r2SCAN+U gives triclinic Bi$_5$CoFe$_4$O$_{15}$ (P1, No. 1) a per-atom electron population of the occupied Bi(6s) states of 1.7, a Bi 6s-band center vs. VBM (occupied states) of -8.33 eV, a per-atom electron population of the occupied Bi(6p) states of 1.4, a Bi 6p-band center vs. VBM (occupied states) of -3.41 eV, a per-atom electron population of the occupied Co(3d) states of 6.9 and a Co 3d-band center vs. VBM (occupied states) of -4.08 eV.
r²SCAN predicts that CaLa2Ru6P6 (Immm) has a per-atom electron population of the occupied P(3p) states of 3.4 and a phosphorus 3p band centre (filled states only, Fermi level at zero) of -4.84 eV.
r²SCAN predicts that Bi10Mo3O24 (C2) has a per-atom electron population of the occupied Bi(6s) states of 1.7, a Bi 6s-band center vs. VBM (occupied states) of -7.93 eV, a per-atom electron population of the occupied Bi(6p) states of 1.3, a Bi 6p-band center vs. VBM (occupied states) of -3.33 eV, a per-atom electron population of the occupied Mo(4d) states of 3.4 and a Mo 4d-band center vs. VBM (occupied states) of -4.41 eV.
r2SCAN+rVV10 predicts that BaAu2SnSb (I-4m2) has a per-atom electron population of the occupied Ba(5p) states of 6.0, a barium 5p band centre (filled states only, Fermi level at zero) of -13.73 eV, a per-atom electron population of the occupied Au(5d) states of 9.7, a gold 5d band centre (filled states only, Fermi level at zero) of -4.76 eV, a per-atom electron population of the occupied Sn(5s) states of 1.7 and a tin 5s band centre (filled states only, Fermi level at zero) of -6.97 eV.
r²SCAN predicts that Sc2CSe (R-3m) has a per-atom electron population of the occupied Sc(3d) states of 1.7, a per-atom electron population of the occupied C(2p) states of 3.6, a carbon 2p band centre (filled states only, Fermi level at zero) of -1.76 eV, a per-atom electron population of the occupied Se(4p) states of 4.8 and a selenium 4p band centre (filled states only, Fermi level at zero) of -3.60 eV.
r²SCAN predicts that cubic Hf$_2$FeCu (Fm-3m, No. 225) has a per-atom electron population of the occupied Hf(5d) states of 3.2, a hafnium 5d band centre (filled states only, Fermi level at zero) of -2.28 eV, a per-atom electron population of the occupied Fe(3d) states of 6.9, an iron 3d band centre (filled states only, Fermi level at zero) of -1.63 eV, a per-atom electron population of the occupied Cu(3d) states of 9.6 and a copper 3d band centre (filled states only, Fermi level at zero) of -3.61 eV.
r²SCAN predicts that tetragonal ZrNiRhSi$_2$ (I-4m2, No. 119) has a per-atom electron population of the occupied Zr(4d) states of 3.1, a zirconium 4d band centre (filled states only, Fermi level at zero) of -2.64 eV, a per-atom electron population of the occupied Ni(3d) states of 8.9, a nickel 3d band centre (filled states only, Fermi level at zero) of -2.55 eV, a per-atom electron population of the occupied Rh(4d) states of 8.4 and a rhodium 4d band centre (filled states only, Fermi level at zero) of -3.69 eV.
r²SCAN gives Sr3RhCu (P21/m) a per-atom electron population of the occupied Rh(4d) states of 9.1, a rhodium 4d band centre (filled states only, Fermi level at zero) of -1.52 eV, a per-atom electron population of the occupied Cu(3d) states of 9.9 and a copper 3d band centre (filled states only, Fermi level at zero) of -2.72 eV.
r²SCAN gives orthorhombic K$_2$Mo$_2$O$_5$(SeO$_3$)$_2$ (Pnma, No. 62) a per-atom electron population of the occupied K(3p) states of 6.0, a K 3p-band center vs. VBM (occupied states) of -10.87 eV, a per-atom electron population of the occupied Mo(4d) states of 3.4, a Mo 4d-band center vs. VBM (occupied states) of -4.04 eV, a per-atom electron population of the occupied Se(4p) states of 2.1 and a Se 4p-band center vs. VBM (occupied states) of -4.50 eV.
r²SCAN gives tetragonal RbCuMnSe$_2$ (I-4m2, No. 119) a per-atom electron population of the occupied Se(4p) states of 5.1 and a Se 4p-band center vs. VBM (occupied states) of -3.07 eV.
r²SCAN predicts that cubic Ag$_3$HfF$_8$ (Pm-3m, No. 221) has a per-atom electron population of the occupied Ag(4d) states of 9.7, a silver 4d band centre (filled states only, Fermi level at zero) of -1.12 eV, a per-atom electron population of the occupied Hf(5d) states of 1.4, a hafnium 5d band centre (filled states only, Fermi level at zero) of -5.04 eV, a per-atom electron population of the occupied F(2p) states of 5.6 and a fluorine 2p band centre (filled states only, Fermi level at zero) of -3.84 eV.
r²SCAN gives monoclinic La$_6$Ru$_3$Ag (P2$_1$/m, No. 11) a per-atom electron population of the occupied Ag(4d) states of 9.8 and a silver 4d band centre (filled states only, Fermi level at zero) of -5.19 eV.
r2SCAN+rVV10 predicts that tetragonal KBrF (I4/mmm, No. 139) has a per-atom electron population of the occupied K(3p) states of 6.0, a K 3p-band center vs. VBM (occupied states) of -11.56 eV, a per-atom electron population of the occupied Br(4p) states of 5.0, a Br 4p-band center vs. VBM (occupied states) of -2.27 eV, a per-atom electron population of the occupied F(2p) states of 5.8 and a F 2p-band center vs. VBM (occupied states) of -2.31 eV.
r2SCAN+rVV10 gives triclinic C$_{32}$H$_{24}$N$_6$O$_2$ (P-1, No. 2) a per-atom electron population of the occupied C(2p) states of 2.8, a C 2p-band center vs. VBM (occupied states) of -4.83 eV, a per-atom electron population of the occupied H(1s) states of 0.7, a H 1s-band center vs. VBM (occupied states) of -5.68 eV, a per-atom electron population of the occupied O(2p) states of 4.4 and an O 2p-band center vs. VBM (occupied states) of -4.75 eV.
r²SCAN predicts that hexagonal LiPt (P-6m2, No. 187) has a per-atom electron population of the occupied Pt(5d) states of 9.2 and a platinum 5d band centre (filled states only, Fermi level at zero) of -3.37 eV.
r2SCAN+rVV10 predicts that rhombohedral Tl$_3$Sc$_3$HfTe$_8$ (R-3m, No. 166) has a per-atom electron population of the occupied Te(5s) states of 1.7, a Te 5s-band center vs. VBM (occupied states) of -11.42 eV, a per-atom electron population of the occupied Te(5p) states of 4.6 and a Te 5p-band center vs. VBM (occupied states) of -2.92 eV.